DFT results

compound & symmetry & functional & remark & energy of mixing from In and Sb in the I4/mmm structure [meV/atom] \\
\hline
tetragonal In5Sb3 & I4/mmm, tetragonal & r2SCAN & doubtful: the cell and its end members may not have kept one structure & -62.86 \\